We ran RPBE on N at the (10-13)[1-210] symmetric tilt grain boundary in hcp Ru (1.5 at/nm² of solute) (remark: the same calculation in r2SCAN missed its lab check) and found that its segregation energy at the most stable site, relative to the most stable site in bulk Ru (negative = bound) is -1.26 eV.
We ran RPBE//rev-vdW-DF2 on the reaction Rh(PF3)* → Rh* + PF3* on Rh(111) precovered with 3.0 PF3 per nm² (simulation cell of 1.01 nm² in the surface plane) (remark: the layer rearranges into a higher form than its reference, and a lower one may exist; no saddle, and the path may rise further) and found that its energy barrier of the proposed pathway from the adsorbed reactant is 0.80 eV and its maximum energy along the proposed path relative to the separately adsorbed products is 0.79 eV.
We ran ωB97M-V//ωB97X-D3(BJ) on O-atom loss on electron ionization of gaseous WOS (products: WS⁺ + O + 2 e⁻) (remark: not checked against measurements; a ground state's spin is unsure; spin-contaminated) and found that its thermochemical onset at 0 K is 14.48 eV.
We ran optB88-vdW//r2SCAN+rVV10 on the reaction O-H* + HfCl4 → O-HfCl3* + HCl at a full inhibitor layer of benzenethiol (bound by PhSH + OH* → C6H5S* + H2O; 4.2 per nm²), less one molecule per cell, on amorphous HfO2 surface with an OH density of 6.7 nm⁻² (lateral cell area: 1.19 nm²) (remark: not checked against measurements; one patch of a glass that a learned potential made) and found that its reaction energy including product desorption, relative to the separated reactants is 0.44 eV.
We ran scalar-relativistic r2SCAN on an isolated neutral Ar–Mo atom pair (in the lowest electronic state located) and found that its HOMO eigenvalue at an interatomic distance of 0.25 Å is -5.10 eV, its HOMO eigenvalue at an interatomic distance of 0.3 Å is -4.28 eV, its HOMO eigenvalue at an interatomic distance of 0.35 Å is -5.21 eV, its HOMO eigenvalue at an interatomic distance of 0.4 Å is -4.63 eV, its HOMO eigenvalue at an interatomic distance of 0.45 Å is -4.62 eV and its HOMO eigenvalue at an interatomic distance of 0.5 Å is -4.66 eV.
We ran r2SCAN on Na_i–Pt_Si in silicon (total magnetization (μB): 1 for q = 0, 0 for q = -1) (remark: the spin is unsure; from an extrapolated curve; such barriers missed their lab check, and real ones can be far lower) and found that its classical thermal barrier for hole capture from the 1D configuration-coordinate model, starting charge state -1 is 0.72 eV.
When SiH2Br(ads) → SiHBr(ads) + H(ads) on the W(110) surface is calculated with RPBE//rev-vdW-DF2 (remark: not checked against measurements), the energy of reaction with all species adsorbed separately is -0.44 eV.
When a 4-atom Al cluster on monolayer h-BN (unreacted with the surface) is calculated with HSE06+D3(BJ)//r2SCAN+rVV10 (remark: the same calculation in r2SCAN+rVV10 missed its lab check), the energy of the heaped or upright form less the flat-lying form is -0.06 eV.
We ran r2SCAN on yttrium on hafnium's site in a stack of monoclinic HfO2(001) sandwiched between Ti3AlC(001) electrodes (interface 1, 2.9 Å from the electrode's outermost plane, site with 6 O neighbours, 7.5×10¹³ per cm²) (remark: one site in one model; not checked against measurements) and found that its formation energy at the electrode's Fermi level (against hcp Y and hcp Hf) is -1.27 eV.
We ran r2SCAN+rVV10 on rock salt AlN with Zn on 2.08% of the cation sites and O on 2.08% of the anion sites (stress-free, one quasi-random Al47ZnN47O cell) (remark: this method missed its lab check) and found that its energy referenced to the wurtzite polymorph is 309.9 meV per formula unit.
We ran r2SCAN+rVV10 on a surface Zn atom (bonded to 3 O, and to C of the adsorbate; 1.5 Å below the adsorbate-free surface's top heavy atom) beside intact adsorbed MgCp2 on clean surface of InGaZnO4 in the amorphous phase (at a coverage of 0.86/nm²) (remark: one small patch, and a learned potential made the glass; partly dissociated, with a bond stretched by over 18%; at best metastable, as a reacted form is lower) and found that its smallest bonded Zn–O distance is 1.95 Å, its distance from Zn to its farthest bonded O neighbor is 2.07 Å and its Zn(surface)-C(adsorbate) bond distance is 2.15 Å.
When Cl atom transfer from adsorbed CH3Cl to the Si-terminated NiSi2(111) surface, leaving CH3* is calculated with RPBE//rev-vdW-DF2, the transition-state level on the energy profile, with the gas-phase reactant as zero is 1.18 eV.